Calculated properties

water-solvated [Cu(C₆H₅O)(H₂O)] complex, linear, singlet, ligand bound by 1 phenolic O; ligand, in any protonation state: phenolate by B3LYP-D4/C-PCM with no outer waters => O–H bond length of the H with the most positive partial charge 0.973 angstrom, vibrational ZPE 310.4 kJ/mol, Cu coordination number 2
[Ge(H₃SiO₄)(H₂O)₃]⁺(aq), seesaw, singlet, ligand bound by 1 O, protonated at O ×3; ligand, in any protonation state: silicate by B3LYP-D4/C-PCM with no outer waters => O–H bond length of the H with the most positive partial charge 0.973 angstrom, vibrational ZPE 320.1 kJ/mol, Ge coordination number 4